Computed values

PBEsol gives TaNb5N10 (space group Cm) a theoretical density of 6.446 g cm⁻³, a mean nearest-neighbor separation of 1.987 Å, a unit cell dimension a of 10.23 Å, a cell parameter along the b axis of 3.869 Å, a c of 10.23 Å and a conventional-cell β of 90.07 °.